Computed values

| Formula | System | Functional | Average Born effective charge of Y [e] | Average Born effective charge of Hf [e] | Average Born effective charge of W [e] | Average Born effective charge of O [e] |
|---|---|---|---|---|---|---|
| Y,W-codoped polar orthorhombic HfO2 (Pca2₁) with 6.25% Y and 3.12% W on the cation sites | stress-free, one quasi-random Hf29Y2WO64 cell | r2SCAN+rVV10 | 4.01 | 5.22 | 6.62 | -2.59 |